Task: estimate the DFT-PBEsol result for GdScO₂ (space group R-3m, No. 166) (pressure: 12 GPa).
Answer: atomic volume 16 Å3/atom